crystal; case; theory; remark; magnetic moment within the departing fragment's atomic spheres (at 172.28 fs) [μB]; magnetic moment within the departing fragment's atomic spheres (at 223.28 fs) [μB]; magnetic moment within the departing fragment's atomic spheres (at 271.28 fs) [μB]; magnetic moment within the departing fragment's atomic spheres (at 323.1 fs) [μB]
amorphous HfO2 with 6.7 OH per nm², then modified (OH replaced by Br: 1.7 per nm²); recoil ejection of HfBr from the surface, kick along the outward normal to the group HfBr as a whole, which has 5 Hf-O bonds to the surface and whose Hf lies 2.58 Å below the highest atom, 1.19 nm² cell at 0 K, one trajectory after a recoil of 16.45 eV, the departing fragment being the kicked atoms with any ligands that hung on them, less any that have broken away; r2SCAN molecular dynamics; "may be off, as the trajectory didn't conserve energy well; a learned potential made the glass"; 0.00; 0.00; 0.00; 0.01